r2SCAN on r2SCAN+rVV10 geometries predicts that a free-standing (112) slab of tetragonal (P42/nmc) Hf0.5Zr0.5O2 with 8 cation layers (indexed on a 3.6 × 3.6 × 5.2 Å cell, Hf and Zr in alternate planes, with 1 × (O replaced by NH) on each face per 37 Å² cell) (remark: not checked against measurements; it may have no barrier to the lower form; sensitive to the arrangement of H; only metastable) has a magnitude of the difference between its faces' vacuum levels of 0.00 eV.

r2SCAN+rVV10 predicts that the etch step (*N)2(*NH)SiF + HCl(g) → (*N)(*NH)SiClF + *NH (HCl breaking the Si-N back bond (to *N)) on (0001) surface of β-Si3N4 terminated by F (6.0 nm⁻²) and NH (6.0 nm⁻²) (1.50 nm² cell) has a zero-point correction to the adsorption energy before reaction of 0.04 eV and a zero-point correction to the reaction energy (from the separated reactants to the product) of 0.15 eV.

r2SCAN+rVV10 predicts that initially bare anatase TiO2(101), after adsorbing 7.8 HCl per nm² (1.16 nm² cell) (remark: a rebuilt layer, which a real surface needn't reach) has a highest occupied level of the slab's upper half (relative to vacuum) of -8.08 eV and a lowest unoccupied level of the slab's upper half (relative to vacuum) of -5.91 eV.

HSE06 ΔSCF on r2SCAN geometries predicts that a metal with a share of the trapped electrons at an O vacancy (charge 0) in amorphous InGaO_x (In/Ga = 1/5) (remark: not checked against measurements; a learned potential made the glass; some sites include a lasting rearrangement of the glass) has a core-level Ga 2p binding-energy shift (relative to its element's mean in the defect-free film, mean over 50 sites where that is Ga) of -0.48 eV, a core-level Ga 2p binding-energy shift (relative to its element's mean in the defect-free film, lowest of 50 sites where that is Ga) of -1.45 eV, a core-level Ga 2p binding-energy shift (relative to its element's mean in the defect-free film, highest of 50 sites where that is Ga) of 0.04 eV, a scatter (1σ) of the core-level Ga 2p binding-energy shift (over 50 sites where that is Ga) of 0.32 eV, a core-level Ga 2p binding-energy shift (relative to its element's mean in the defect-free film, mean over the 40 sites where it's bonded to 3 O) of -0.49 eV and a core-level Ga 2p binding-energy shift (relative to its element's mean in the defect-free film, mean over the 10 sites where it's bonded to 4 O) of -0.43 eV.

BEEF-vdW on rescaled rev-vdW-DF2 geometries predicts that Ni-terminated δ-Ni2Si(100) with subsurface interstitial C (axes b < a < c, 1.9 C atoms/nm², most stable site up to 2.15 Å deep) (remark: the same calculation in rev-vdW-DF2 missed its lab check on pure metals; the clean slab may be magnetic) has an absorption energy (C taken from gaseous CH4 minus 2 H2, negative if exothermic) of 3.10 eV.

RPBE//rev-vdW-DF2 predicts that the reaction ScBr2* → ScBr* + Br* on Sc/Si-terminated ScSi(010) (axes c < a < b) has an activation barrier from the adsorbed reactant of 1.15 eV.

LAK with a full core hole on r2SCAN geometries predicts that an O atom (neighbours Ga at 1.87 Å (which has 4 O), Ga at 1.91 Å (4 O), Ga at 1.93 Å (4 O)) in amorphous InGaO_x (In/Ga = 1/2) (defect-free, quenched sample 2, 1 eV broadening, energy scale calibrated to ZnO's measured peak) (remark: such values missed their lab check; a learned potential made the glass) has an onset of the O K-edge absorption (where the cross-section reaches 0.25 Mb) of 533.05 eV, a centroid of the O K-edge absorption (over 528 to 548 eV) of 538.65 eV, a peak energy of the O K-edge absorption (1st of 2 peaks) of 534.8 eV and a peak energy of the O K-edge absorption (2nd of 2 peaks) of 538.4 eV.

DD-PBE0 + transition-state theory with r2SCAN prefactors predicts that hydrogen interstitial defect in amorphous In-Sn-Zn oxide of metal composition In:Sn:Zn = 3:1:2 (mean over sites) (remark: a learned potential made the glass; not checked against measurements; in r2SCAN it would probably ionise first at some sites; a larger cell would probably lower r2SCAN's barrier at some sites) has a log10 of the lowest-barrier hop's rate per second (charge -1, H moves among the metals, at 100 °C) of 2.5 and a log10 of the lowest-barrier hop's rate per second (charge -1, H moves among the metals, at 250 °C) of 5.6.

ωB97M-V//r2SCAN+rVV10 gives the reaction AlCl3(CH3CN)* + CH3CN(g) → AlCl3(CH3CN)2* at a top Al atom (originally bonded to 3 O) on bare alpha-Al2O3(0001) (1.37 nm² cell) (remark: not checked against measurements; a state may be metastable; crowded by its periodic images) a reaction energy of the ligand's uptake of -0.59 eV.

GGA-PBEsol gives a stepped Au(100) surface with a single Ni adatom at a close-packed step (remark: the same calculation in r2SCAN+rVV10 missed its lab check on barriers) a hopping barrier on the upper terrace of 1.126 eV, a hopping barrier along the step's foot of 0.712 eV, a barrier for descending the step by a hop, from its upper edge of 1.347 eV, a Ehrlich-Schwoebel barrier by a hop (descent saddle less terrace saddle) of 0.193 eV, a barrier for descending the step by exchange, from its upper edge of 0.339 eV and a Ehrlich-Schwoebel barrier by exchange (descent saddle less terrace saddle) of -0.815 eV.

PBEsol on HSE06 geometries predicts that a B_Mg-F_O pair in B1 MgO (charge -1, spin 1/2, about Cs symmetry, nucleus: O with 5 Mg at 1.98 to 2.06 Å, 3.24 Å from the atom with the most spin) has an isotropic ¹⁷O hyperfine coupling a of -13.4 MHz, an axial ¹⁷O hyperfine coupling b (A∥ = a + 2b) of -1.20 MHz, a quadrupole coupling eQVzz/h of ¹⁷O of 1.43 MHz and a net spin on the atom (in its Voronoi cell) of 0.014 electrons.

PW6B95-D3(BJ)//ωB97X-D3(BJ) predicts that F + AlH(CH3)2 → HF + AlH(CH2)(CH3) (abstraction, gas phase) (remark: the same calculation in ωB97M-V missed its lab check on activation energies; the saddle lies below the separated products) has an activation enthalpy at 298 K (from separated reactants, doublet path) of -186.0 kJ/mol.

PBEsol ΔSCF on HSE06 geometries predicts that an O atom (bonded to 2 Si at 1.61 to 1.65 Å with an angle of 153°; 3.5 Å from the defect's centre; 0.4 Å into the amorphous SiO2 from the interface) at a Si dangling bond (backed by three Si) (charge 0; spin moment 1 μB; 0.8 Å into the Si from the interface) in a stack of SiO2/Si(001) interface (remark: atoms' shifts narrowly missed their lab check; one small model of the interface) has an initial-state part of the O 1s shift (relative to the mean line inside the amorphous SiO2 without the defect) of 0.03 eV and a final-state (screening) part of the O 1s shift (relative to the mean line inside the amorphous SiO2 without the defect) of -1.06 eV.

HSE06 predicts that a Hf_Ge-P_Ge pair in hexagonal GeO2 (charge 0, spin 1/2, about C1 symmetry, nucleus: O with 2 Ge at 1.73 to 1.79 Å, 1.79 Å from the atom with the most spin, the lower in isotropic coupling's size of 2 such) (remark: this charge is never the stable one) has an isotropic ¹⁷O hyperfine coupling a of -48.0 MHz, an axial ¹⁷O hyperfine coupling b (A∥ = a + 2b) of -20.2 MHz, a quadrupole coupling eQVzz/h of ¹⁷O of -6.66 MHz, a field-gradient asymmetry η of 0.86, a net spin on the atom (in its Voronoi cell) of 0.115 electrons and a net s spin on the atom (in its PAW sphere) of 0.006 electrons.

r²SCAN predicts that a Zn atom (bonded to 4 O; 4.00 Å from the defect) at an O vacancy (charge +2; the missing O was bonded to 2 In and 2 Zn; nearest metals In at 2.4 Å, In at 2.7 Å, Zn at 2.7 Å, Zn at 2.7 Å and Zn at 2.7 Å) in amorphous InZnO_x (In/Zn = 1/1) (remark: not checked against measurements; a learned potential made the glass; without the cell's charged background, about 0.2 eV higher per unit of positive charge; with the core hole its sign may differ) has an initial-state Zn 1s binding-energy shift (relative to its element's mean in the defect-free film) of 0.18 eV and an initial-state Zn 1s binding-energy shift (relative to the same atom without the defect) of 0.09 eV.

transition-state theory on RPBE with r2SCAN+rVV10's prefactor predicts that a single Co adatom on Cu(111) with Ti in a quarter of its top layer (remark: not checked against measurements; the search for paths was incomplete; the adatom is metastable, as it's lower once it enters or rearranges the surface; functionals disagree on its spin; the added element's arrangement is assumed) has a rate per path of hopping in the easiest direction (25 °C) of 110000 s⁻¹, a rate per path of hopping in the easiest direction (100 °C) of 3.3e+06 s⁻¹, a rate per path of hopping in the easiest direction (250 °C) of 1.5e+08 s⁻¹ and a rate per path of hopping in the easiest direction (400 °C) of 1.3e+09 s⁻¹.

r2SCAN+rVV10 gives the reaction O-GaEt2* + H2O → O-GaEt(OH)* + C2H6 (co-reactant's ligand exchange; following O-H* + GaEt3 → O-GaEt2* + C2H6; the grafted Ga is bonded to one O and one OH of the surface) on hydroxylated rutile SnO2(110) with 4.7 terminal and 4.7 bridging OH groups per nm² (1.29 nm² cell) (remark: sensitive to the slab's thickness) a zero-point correction to the activation barrier (from the adsorbed state) of -0.14 eV, a zero-point correction to the transition-state energy (relative to the separated reactants) of -0.04 eV, a zero-point correction to the adsorption energy before reaction of 0.10 eV and a zero-point correction to the reaction energy (from the separated reactants to the separated products) of 0.07 eV.

r2SCAN with a full core hole predicts that an O atom (of a hydroxyl; neighbours In at 2.20 Å (which has 6 O), In at 2.22 Å (6 O); H at 0.974 Å; 0.97 Å from the defect) at interstitial H (charge +1; as a hydroxyl; nearest metals Ga at 2.6 Å, In at 2.7 Å, In at 2.7 Å, Zn at 3.2 Å and Ga at 3.2 Å) in a-In–Ga–Zn–O with cation ratio In:Ga:Zn = 2:3:1 (remark: such values missed their lab check; a learned potential made the glass; includes a lasting rearrangement of the glass) has a shift of the onset of the O K-edge absorption (relative to the same atom without the defect) of 1.57 eV and a shift of the centroid of the O K-edge absorption (relative to the same atom without the defect) of 0.72 eV.

r2SCAN+rVV10 gives Br on Se's site in Ge4SeS3 [P-1] (an ordered alloy) a unpaired electrons (charge +1) of 0.0, a unpaired electrons (charge 0) of 1 and a local moment on the Br atom (charge 0, in its PAW sphere) of 0.01 μB.

r²SCAN gives interstitial Si in V2N [P-31m] a Bader charge of Si of -0.96 e, a magnetic moment of Si of 0 μB, a relaxation volume of 15.6 Å³ and a shortest Si-V distance of 2.16 Å.

DD-RSH-CAM gives a B_i center in cristobalite-like GeSe2 [I-42d] a distance from the B atom to its nearest neighbour, Se (charge -3) of 1.99 Å.

r²SCAN gives an O atom (bonded to 2 Ga and 1 Zn; 3.52 Å from the defect) at an O vacancy (charge +2; the missing O was bonded to 2 Ga and 1 Zn; nearest metals Ga at 2.0 Å, Ga at 2.3 Å, Zn at 2.5 Å, Ga at 3.1 Å and Ga at 3.4 Å) in amorphous GaZnO_x (Ga/Zn = 2/1) (remark: not checked against measurements; a learned potential made the glass; includes a lasting rearrangement of the glass; without the cell's charged background, about 0.2 eV higher per unit of positive charge; with the core hole its sign may differ) an initial-state O 1s binding-energy shift (relative to its element's mean in the defect-free film) of 0.22 eV and an initial-state O 1s binding-energy shift (relative to the same atom without the defect) of 0.10 eV.

r2SCAN+rVV10//rev-vdW-DF2 predicts that the decomposition of chemisorbed or physisorbed TiI2 to surface-bound TiI and I on Si/Ti-terminated Ti5Si3(0001) (remark: this method puts whole depositions too far uphill; run without spin, with rev-vdW-DF2's change with spin added; the program warned about an electronic state) has a reaction energy (each species adsorbed separately) of -0.57 eV.

HISS predicts that an As dangling bond (backed by one Al, one Ga and one In) near the interface of Al2O3 on As-terminated In0.5Ga0.5As(001) (1.0 Å into the In0.5Ga0.5As from interface 2, the lower As-terminated (001) face of In0.5Ga0.5As against Al2O3, total charge -1, reaction: As-H + H in a bond of the channel → bare As + H2) (remark: one path at one site in one model; the bonds that change differ from those named; an end point may not be fully relaxed; not checked against measurements) has a forward barrier of 1.20 eV.

harmonic transition-state theory on rev-vdW-DF2 gives CH2CH(CH2)NH* → CH2CH(CH2)N* + H* on the Al-terminated NiAl(100) surface (remark: this method missed its lab check on barriers) a log10 of the forward rate constant in s⁻¹ (200 °C) of -2.7, a log10 of the forward rate constant in s⁻¹ (300 °C) of 0.1, a log10 of the forward rate constant in s⁻¹ (400 °C) of 2.1 and a log10 of the backward rate constant in s⁻¹ (300 °C, per site at unit coverages) of 1.1.

r2SCAN ΔSCF on r2SCAN+rVV10 geometries predicts that a Br atom (bonded to Si of the surface; one of 2 alike) of reacted Br2 (split into 2 × Br (on Si)) on Si(111), with one H on each top Si atom (coverage 0.87 per nm²) (remark: its lab check passed, but had no case like this; other products may be lower) has a core-level Br 3d5/2 binding energy (from the vacuum level of the adsorbate-free surface, calibrated to one measured line) of 73.96 eV.

r²SCAN gives an In atom (bonded to 5 O; to 6 O without the defect; 3.65 Å from the defect) at an O vacancy holding one H (charge +1; as H on metal; the missing O was bonded to 2 In and 2 Ga; nearest metals Ga at 1.8 Å, Ga at 2.6 Å, In at 2.7 Å, Ga at 3.5 Å and Ga at 3.5 Å) in amorphous In-Ga oxide (In:Ga = 2:1) (remark: not checked against measurements; a learned potential made the glass; includes a lasting rearrangement of the glass; without the cell's charged background, about 0.2 eV higher per unit of positive charge; with the core hole its sign may differ) an initial-state In 1s binding-energy shift (relative to its element's mean in the defect-free film) of 0.26 eV and an initial-state In 1s binding-energy shift (relative to the same atom without the defect) of 0.00 eV.

rev-vdW-DF2 predicts that WBr* → W* + Br* on tetragonal WSi2(112), Si termination plus 14.5 Si/nm² preadsorbed (1.24 nm² cell) (remark: this method puts whole depositions too far uphill; the surface itself rearranges; the layer rearranges into a lower form than its reference; an adsorbed state may be short-lived; the search may have missed a lower arrangement of the layer) has a reaction energy (each species adsorbed separately) of -0.09 eV.

transition-state theory on r2SCAN+rVV10 with RPBE's prefactor gives a single Sb adatom at an A step (with a square microfacet) of Ni(111) (remark: this method missed its lab check on barriers; the prefactor is assumed, and may be tenfold off) a rate per path of descending the step by exchange (25 °C) of 860000 s⁻¹, a rate per path of descending the step by exchange (100 °C) of 1.6e+07 s⁻¹, a rate per path of descending the step by exchange (250 °C) of 4.3e+08 s⁻¹ and a rate per path of descending the step by exchange (400 °C) of 2.7e+09 s⁻¹.

ωB97M-V/C-PCM//B3LYP-D4 gives the aqueous SiH2(GeH3)-GeH3 + HF2⁻ reaction (Si–Ge cleavage, SiGe cluster model) (2 further explicit waters, etchant at 1 mol/L, associative path) (remark: this method missed its lab check; the change with temperature is unreliable; ωB97M-V's barriers for Ge and SiGe are far above those from measured etch rates) a log10 of the Eyring rate per bond in s⁻¹ (80 °C, 1 mol/L of etchant) of -0.7.

PBEsol on r2SCAN+rVV10 geometries predicts that a shorted capacitor of wurtzite Al0.86Sc0.14N (0001) between Al(111) electrodes (8 cation planes thick, ordered alloy with zigzag chains of the rarer cation, fcc Al strained to fit the film, abrupt single-domain model) (remark: the same calculation in HSE06 missed its lab check; an electrode reconstructed) has an electron barrier (interface that the polarization points away from) of 1.07 eV, an electron barrier (interface that the polarization points toward) of 1.29 eV, a hole barrier (interface that the polarization points away from) of 2.36 eV and a hole barrier (interface that the polarization points toward) of 2.14 eV.

CCSD(T)//ωB97X-D3(BJ) gives the gas-phase dissociative ionization e⁻ + CuCp(CO) → Cu(CO)⁺ + Cp + 2 e⁻ (remark: not checked against measurements; a large triples correction) a thermochemical threshold energy at 0 K of 10.77 eV.